Crystal	Space group	Theory	Energy width ΔE of the hyperbolic window [eV]	Interband ε_2 averaged over 800–2500 nm
MgNi2Ge	P63/mmc	DFT (r2SCAN)	0.00	17
Pd2SbY5	I4/mcm	DFT (r2SCAN)	0.00	39
LaS2Sc	R3m	DFT (r2SCAN)	0.00	37
GeRhZn	P4/nmm	DFT (r2SCAN)	0.00	24
Ag3Hf3S8	R-3m	DFT (r2SCAN)	0.00	2.9
BiIn12Sn6	R-3m	DFT (r2SCAN)	0.00	97
RhSn4Zn	I4/mcm	DFT (r2SCAN)	0.00	48
CuTi5	P-62m	DFT (r2SCAN)	0.00	50
Au2GaNa6	R-3m	DFT (r2SCAN)	0.00	28
LaY2Rh9	R-3m	DFT (r2SCAN)	0.00	59
CaRhGa2	Pnma	DFT (r2SCAN)	0.00	34
Ag2Pd4Sr	I4/mmm	DFT (r2SCAN)	0.00	31
YZn4	Cmcm	DFT (r2SCAN)	0.00	48
AgLa2Pd4Sn3	P-4m2	DFT (r2SCAN)	0.00	29
As3PSc8Se4	R-3m	DFT (r2SCAN)	0.00	4.2
GeHf2Ni9	P4/mmm	DFT (r2SCAN)	0.00	38
Sc3Cu2Au	P4/mmm	DFT (r2SCAN)	0.00	22
Au4HfIn	C2/m	DFT (r2SCAN)	0.00	37
Al3Ca2Ni2	C2/m	DFT (r2SCAN)	0.00	31
In3Mg2Rh2	C2/m	DFT (r2SCAN)	0.00	29
Pt2Th	I4/mmm	DFT (r2SCAN)	0.00	5.9
In5NiSr	P4/mmm	DFT (r2SCAN)	0.00	47
HfTiZn2	P4/mmm	DFT (r2SCAN)	0.00	25
Mg2RhZn	Pm	DFT (r2SCAN)	0.00	39
Mo4Zr	I4/m	DFT (r2SCAN)	0.00	49
CaPd3	R-3m	DFT (r2SCAN)	0.00	41
AuGa2Zn8	C2/m	DFT (r2SCAN)	0.00	84
AgAlCa2	P4/mmm	DFT (r2SCAN)	0.00	25
Ga8In3Sr3	Immm	DFT (r2SCAN)	0.00	48
Au2Ca8Pd	C2/m	DFT (r2SCAN)	0.00	27
AuN2SbTi4	P-6m2	DFT (r2SCAN)	0.00	46
NiRhScSi3	I4/mmm	DFT (r2SCAN)	0.00	32